First-principles data

When neutral V(Se) (next to 2 Cr and 1 Sn) in Sn2Cr3Se8 (C2/m, #12) (supercell size: 26 atoms) is calculated with DFT-LDA, the density of states within about 0.4 eV of the Fermi level is 0.346 states/eV per atom, the spin polarisation near the Fermi level is 36.79 %, the net spin moment of the cell is 16.77 μB and the largest spin moment on one atom is 2.997 μB.
When a neutral Pt interstitial in Pt2Au13 (P-1) (30-atom cell) is calculated with r2SCAN meta-GGA, the density of states within about 0.4 eV of the Fermi level is 0.334 states/eV per atom.
When neutral Ta(Mo) (site 2 of 2) in Ta2Mo2S3Se5 (P3m1, #156) (supercell size: 36 atoms) is calculated with r2SCAN+rVV10, the density of states within about 0.4 eV of the Fermi level is 0.449 states/eV per atom.
When Ta substituting for Mo (8-fold site) in Nb3WMo4 (P4/mmm) (6.25% Ta) is calculated with HSE12s, the density of states within about 0.4 eV of the Fermi level is 0.513 states/eV per atom.
We ran r2SCAN meta-GGA on TiRu3O8 (P2/m) and found that its density of states within about 0.4 eV of the Fermi level is 0.582 states/eV per atom.
We ran DFT (PBEsol) on Mn4Ru4Rh4Si3Ge (P-43m, #215) and found that its density of states within about 0.4 eV of the Fermi level is 0.523 states/eV per atom, its spin polarisation near the Fermi level is 87.48 %, its largest spin moment on one atom is 3.297 μB and its energy of mixing from MnRuRhGe and MnRuRhSi in the F-43m structure is 0.354 meV/atom.
When neutral Cu(Ag) (next to 2 Ag, 6 Cu and 4 Sn) in Ag2Cu3NiSn2 (Pm, #6) (supercell size: 32 atoms) is calculated with r2SCAN meta-GGA, the density of states within about 0.4 eV of the Fermi level is 0.351 states/eV per atom.
We ran DFT (PBEsol) on Ga(Sb) in Au3Sb2 (R-3m, #166) (substituted fraction x = 1/14) and found that its density of states within about 0.4 eV of the Fermi level is 0.428 states/eV per atom.
When a neutral Y vacancy (next to 4 Sc and 8 Y) in MgY2Sc (P4mm) (32-atom cell) is calculated with DFT (PBEsol), the density of states within about 0.4 eV of the Fermi level is 1.415 states/eV per atom.
We ran r2SCAN meta-GGA on neutral V(Ti) (next to 6 N) in Ti2W4CN5 (P3m1, #156) (supercell size: 48 atoms) and found that its density of states within about 0.4 eV of the Fermi level is 0.422 states/eV per atom.
When Li substituting for Sn in hexagonal Mn3Sn (P63/mmc) (1 in 6) is calculated with r2SCAN meta-GGA (remark: doubtful: the cell may not be fully relaxed), the density of states within about 0.4 eV of the Fermi level is 0.759 states/eV per atom, the spin polarisation near the Fermi level is -48.09 %, the net spin moment of the cell is 65.92 μB and the largest spin moment on one atom is 3.806 μB.
We ran optB86b-vdW on ZrNb2Si2C5 (P3m1, #156) and found that its density of states within about 0.4 eV of the Fermi level is 0.300 states/eV per atom.